formula, space group, case, theory, net spin magnetisation per cell [Bohr magnetons], maximum spin magnetic moment on a single atom [Bohr magnetons]
rhombohedral double perovskite La2MnNiO6, -, "Ni-site Mg, 1 out of 4", r2SCAN-L, 18, 2.853
GaAlBN3, Cc, "neutral Al vacancy, 36-atom cell", PBEsol, 2.942, 0.449
In3Ga3STe5, -, "neutral Ga vacancy (next to 1 In and 3 Te) in a sheet, 60-atom cell", PBEsol, 1, 0.203
post-perovskite MgGeO3, -, "Ge-site Fe, with 25% iron", LDA, 2, 1.572